{"compound": "Hf2TiCN2", "space_group": "No. 156", "system": "neutral vacancy on the nitrogen sublattice (V_N) (next to 6 Hf), supercell size: 24 atoms", "method": "r²SCAN", "average outward breathing displacement of the defect's nearest neighbours [Å]": 0.023, "largest displacement magnitude among host-lattice atoms [Å]": 0.029}
{"compound": "ZrOs2", "space_group": "P63/mmc", "method": "MACE-MPA-0 (machine-learned potential)", "formation energy [eV/atom]": -0.39}
{"compound": "(11-20)-oriented TlAlSSe surface", "space_group": "No. 160", "system": "t_film = 7.3 Å", "method": "GGA-PBE", "VBM depth below vacuum [eV]": 5.46}
{"compound": "monoclinic HfO2", "space_group": "P21/c", "system": "(001) surface, 5.2 Å film", "method": "HSE06@PBE", "VBM depth below vacuum [eV]": 8.35}